Calculated properties

With optB86b-vdW, we obtain for FeS in Pnma a density of states N(E) averaged over approximately E_F ± 0.2 eV of 0.724 states/eV per atom.
Calculations on Ta2NbSi6 in C222 with PBEsol yield a density of states N(E) averaged over approximately E_F ± 0.2 eV of 0.349 states/eV per atom.
Calculations on CoNiGeSi in P2_1 with PBE yield a density of states N(E) averaged over approximately E_F ± 0.2 eV of 0.473 states/eV per atom.
Calculations on a (110) film of IrCuAl2 (about 8 Å thick) with PBE yield a density of states N(E) averaged over approximately E_F ± 0.2 eV of 0.422 states/eV per atom.